[non-SCC DFTB+LJ (tight binding)] BN, atomically thin sheet, +1.5% biaxial strain in its plane: E_strain = 13.77 meV atom⁻¹, average in-plane stress (tensile positive) = 5.097 N/m
[rigid-ion Morse (force field)] orthorhombic perovskite BaTiO₃, +2.4% biaxial strain in the (100) plane, other dimensions held (remark: doubtful): E_strain = 15.20 meV atom⁻¹, mean in-plane stress σ_∥ (positive = tensile) = 7.410 GPa
[r²SCAN+SOC] GaS, sheet, +1.2% biaxial strain in its plane: E_strain = 2.817 meV atom⁻¹, average in-plane stress (tensile positive) = 1.300 N/m
[DFT (PBEsol)] VNbN₂ in P-6m2, +1% biaxial strain in the (11-20) plane (remark: doubtful: it includes the strain energy of another functional's geometry): E_strain = 9.244 meV atom⁻¹
[rigid-ion Morse (force field)] Mg₃ZnO₄ in P3m1, +3% biaxial strain in the (11-20) plane: E_strain = 9.439 meV atom⁻¹, mean in-plane stress σ_∥ (positive = tensile) = 4.520 GPa
[DFT (PBE)] HfZrTi₂O₈ in I-4, +1.5% biaxial strain in the (001) plane, other dimensions held: E_strain = 7.364 meV atom⁻¹, mean in-plane stress σ_∥ (positive = tensile) = 7.461 GPa
[WC] InGa2AlO6 in R3, -0.5% biaxial strain in the (0001) plane: E_strain = 0.734 meV atom⁻¹, mean in-plane stress σ_∥ (positive = tensile) = -2.303 GPa
[revPBE] ZrGe₂SiO₈ in Cmmm, -0.8% biaxial strain in the (001) plane: E_strain = 1.225 meV atom⁻¹, mean in-plane stress σ_∥ (positive = tensile) = -2.451 GPa
[PET-OMat-S (machine-learned potential)] SrPbNd4O8 in Amm2, +3% biaxial strain in the (010) plane: E_strain = 18.25 meV atom⁻¹, mean in-plane stress σ_∥ (positive = tensile) = 5.327 GPa
[r²SCAN+rVV10] rhombohedral graphite (C), -2% biaxial strain in the (0001) plane: E_strain = 29.97 meV atom⁻¹, mean in-plane stress σ_∥ (positive = tensile) = -28.52 GPa
[DFT (PBEsol)] ZnIn5 in R32, +0.5% biaxial strain in the (0001) plane (remark: doubtful): E_strain = 0.171 meV atom⁻¹
[PET-OMAD-S (machine-learned potential)] IrO₂ in P4₂/mnm, -2% uniaxial strain along [001]: E_strain = 6.009 meV atom⁻¹, uniaxial stress σ (positive in tension) = -9.160 GPa
[PBE+SOC] CdHgSeTe in P3m1, -1% biaxial strain in the (0001) plane: E_strain = 1.489 meV atom⁻¹, mean in-plane stress σ_∥ (positive = tensile) = -0.710 GPa
[SevenNet-l3i5 (machine-learned potential)] Ni₆GaSn in P-6m2, +1.2% biaxial strain in the (0001) plane: E_strain = 2.880 meV atom⁻¹, mean in-plane stress σ_∥ (positive = tensile) = 3.049 GPa
[DFT-LDA] TiO2-II in Pbcn, -0.5% uniaxial strain along [001]: E_strain = 0.250 meV atom⁻¹, uniaxial stress σ (positive in tension) = -1.338 GPa
[PET-OMat-S (machine-learned potential)] InAlB₂N₄ in Pm, +1% biaxial strain in the (010) plane: E_strain = 2.726 meV atom⁻¹, mean in-plane stress σ_∥ (positive = tensile) = 4.087 GPa
[PET-OMAD-S (machine-learned potential)] δ2-MoN, -1% biaxial strain in the (0001) plane: E_strain = 3.637 meV atom⁻¹, mean in-plane stress σ_∥ (positive = tensile) = -6.073 GPa
[MACE-MPA-0 (machine-learned potential)] NbMoO₄, atomically thin sheet, +3.6% biaxial strain in its plane: E_strain = 50.87 meV atom⁻¹, average in-plane stress (tensile positive) = 7.996 N/m
[r²SCAN+D3(BJ)] In6TeSe2S3 in Cm, -2.4% uniaxial strain along [100] (remark: doubtful: it includes the strain energy of another functional's geometry): E_strain = 2.495 meV atom⁻¹
[PET-OMat-S (machine-learned potential)] α-Si₃N₄ in P31c, -2% biaxial strain in the (0001) plane: E_strain = 12.68 meV atom⁻¹, mean in-plane stress σ_∥ (positive = tensile) = -9.646 GPa
[MACE-MPA-0 (machine-learned potential)] HfTiN in Cmmm, +2.4% uniaxial strain along [010]: E_strain = 6.282 meV atom⁻¹, uniaxial stress σ (positive in tension) = 5.918 GPa
[PBE+D3] BiInO₃ in Pnma, +2% biaxial strain in the (001) plane: E_strain = 7.076 meV atom⁻¹, mean in-plane stress σ_∥ (positive = tensile) = 3.876 GPa
[DFT (PBE)] PbSnSTe in Pmm2, +1% biaxial strain in the (001) plane: E_strain = 1.545 meV atom⁻¹, mean in-plane stress σ_∥ (positive = tensile) = 0.751 GPa
[SevenNet-0 (machine-learned potential)] In₂GaAlO₆ in R3, +1% biaxial strain in the (0001) plane: E_strain = 2.384 meV atom⁻¹, mean in-plane stress σ_∥ (positive = tensile) = 3.368 GPa
[PET-OMat-S (machine-learned potential)] CaHfNi₄Si₄ in C2/m, -1% uniaxial strain along [100]: E_strain = 0.738 meV atom⁻¹, uniaxial stress σ (positive in tension) = -1.655 GPa
[PET-OMat-S (machine-learned potential)] Ga₃AlN₄ in P3m1, +2.4% biaxial strain in the (10-10) plane, other dimensions held: E_strain = 16.72 meV atom⁻¹, mean in-plane stress σ_∥ (positive = tensile) = 9.263 GPa
[BLYP+D3] Sb₂S₃, atomically thin sheet, +1% biaxial strain in its plane: E_strain = 0.958 meV atom⁻¹, average in-plane stress (tensile positive) = 0.426 N/m
[DFT (PBE)] Hf2ZrNb2N5 in R-3m, +2% biaxial strain in the (0001) plane (remark: doubtful): E_strain = 10.77 meV atom⁻¹
[DFT (PBEsol)] NaNbO₃ in R3m, -0.8% uniaxial strain along [0001]: E_strain = 0.526 meV atom⁻¹, uniaxial stress σ (positive in tension) = -1.343 GPa
[PET-OMAD-S (machine-learned potential)] Bi₄SeTe₅, atomically thin sheet, +2% uniaxial strain along a shortest lattice vector, other dimensions held: E_strain = 1.754 meV atom⁻¹, uniaxial stress (tension positive) = 0.875 N/m
[PET-OMAD-S (machine-learned potential)] Ag5CuIn2 in Pmm2, +2% uniaxial strain along [010]: E_strain = 0.868 meV atom⁻¹, uniaxial stress σ (positive in tension) = 0.845 GPa
[PET-OMat-S+D3(BJ) (machine-learned potential)] Cd₄SeTe₃ in Pmm2, -4.5% biaxial strain in the (100) plane: E_strain = 25.47 meV atom⁻¹, mean in-plane stress σ_∥ (positive = tensile) = -2.653 GPa